{"compound": "tin(IV) sulfide", "space_group": "Fd-3m, cubic", "measured": "SnS2 (P-3m1): cohesive energy 3.49 eV per atom (heats of formation); SnS2 (α): density 4.5 g/cm³", "method": "r2SCAN+rVV10", "density [g/cm³]": 4.36, "energy above competing phases [meV/atom]": -84, "cohesive energy [eV/atom]": 3.73}